K₆AsBi (P6̄m2), ε_biax = +1% in the (101̄0) plane; SevenNet-l3i5 (machine-learned potential); volume: 43.4 Å³ per atom
CuInBr₄ (C2/m), ε_biax = +1.2% in the (100) plane; r2SCAN+D3(BJ); longest distance from Cu to its first shell of neighbours: 2.707 Å; strain normal to the (100) plane: -0.799 %
TiMnPtTl (F4̄3m); r²SCAN (remark: doubtful); formation energy: -0.20 eV per atom
Ta₅W₃ (P4/mmm), [001] axis strained uniaxially by -2.4%; TASK; density of states within about 0.2 eV of the Fermi level: 0.788 states/eV per atom
cubic double perovskite Ba₂UZnO₆, (001)-plane biaxial strain: +4.5%, cell clamped out of plane; SevenNet-0 (machine-learned potential); energy relative to the unstrained cell: 36.56 meV/atom; mean in-plane stress, positive in tension: 7.058 GPa
Cs₂PdF₃Cl (Amm2); HSE (remark: doubtful); hole mass (harmonic mean over directions): 3.267 m_e
As₁₀Te₃ (R3̄m); HSE06+D3(BJ); calculated band gap: 0.00 eV
Au₆Al (R3̄); mBEEF (remark: doubtful: it includes the strain energy of another functional's geometry); formation energy: -0.14 eV per atom
SrCu₂O₂ (I4₁/amd), ε_biax = +0.5% in the (110) plane; PET-OMAD-S (machine-learned potential); energy relative to the unstrained cell: 0.255 meV/atom; mean in-plane stress, positive in tension: 0.574 GPa
Au₅NiSb (P4/mmm), fixed Au₅NiAs cell; PBEsol+DMFT; calculated band gap: 0.00 eV
Ba2Sr2SiGe (P-4m2); HSE; formation energy: -0.45 eV per atom
As2S3 (P-1), -1% biaxial strain in the (001) plane; rev-vdW-DF2; hole mass (harmonic mean over directions): 1.260 m_e; energy relative to the unstrained cell: 0.979 meV/atom; mean in-plane stress, positive in tension: -0.593 GPa